Crystal & Space group & Method & Result \\
\hline
intermetallic FeRh$_9$Ir$_2$ & P4/mmm, #123 & r²SCAN & average net Bader charge per Fe atom 0.76 e; average net Bader charge per Rh atom -0.05 e; average net Bader charge per Ir atom -0.16 e \\
YHf2Rh2 & I4/mmm & r²SCAN & electric field gradient V$_{zz}$ at Rh -6.66 ×10²¹ V/m²; electric field gradient asymmetry η at the rhodium nucleus 0.00 \\
intermetallic Sc$_3$Ir$_2$In$_4$ & P$\bar{6}$, #174 & r²SCAN & magnetic moment per atom 0.0 μ_B/atom \\
Cs$_2$InPu$_3$O$_{12}$ (cesium indium plutonium oxide) & R$\bar{3}$m, #166 & r²SCAN & total spin mag. moment incl. SO coupling 4.77 μB per formula unit \\